## Tl5SbS4Cl2 (Amm2)
r2SCAN+rVV10 results
shortest Sb–S bond length: 2.34 angstrom
shortest Tl–S bond length: 2.96 angstrom
shortest Tl–Cl bond length: 3.01 angstrom

## CsCoPdF6 (Imma)
hybrid DFT (HSE06) results
computed minimum direct band gap: 1.94 eV